First-principles data

the CsBeCl₃ (110) surface (C2/m) (20.9 Å thick film) was studied in PET-OMat-S (machine-learned potential), where its γ_surf equals 0.09 J m⁻². the Ni₂As (111) surface (Fm3̄m) (6.2 Å thick film) was studied in BLYP (remark: doubtful: it includes the strain energy of another functional's geometry), where its γ_surf equals 0.37 J m⁻². Within LDA, the (110) surface of Ag2HgGeS2Te2 (Fmm2) (15.0 Å film) (remark: doubtful: it includes the strain energy of another functional's geometry) is found to have a γ_surf of 0.37 J m⁻². the ScGe₂ (001) surface (Cmcm) (5.7 Å thick film) was studied in r²SCAN, where its γ_surf equals 1.30 J m⁻². Within MACE-MPA-0 (machine-learned potential), the MnZnF₄ (010) surface (P2₁/c) (4.8 Å thick film) (remark: not the ground state) is found to have a γ_surf of 0.46 J m⁻². The (11-20) surface of Lu2O2Se (P63/mmc) (7.4 Å film) was studied in MACE-MPA-0 (machine-learned potential), where its γ_surf equals 1.13 J m⁻². the TiTaMo₂ (110) surface (P4mm) (11.1 Å thick film) was studied in EAM (force field), where its γ_surf equals 1.92 J m⁻². Within HSE06, the (110) surface of WMn2Ga (Fm-3m) (4.1 Å film) (remark: doubtful: it includes the strain energy of another functional's geometry) is found to have a γ_surf of 0.88 J m⁻².